Computed values

Cs2PbMnBr6 (P-3m1)
functional: r2SCAN
total magnetic moment per atom: 0.50 Bohr magnetons per atom

LaFeCo$_2$ (C2/m)
functional: AM05
total magnetic moment per atom: 0.95 Bohr magnetons per atom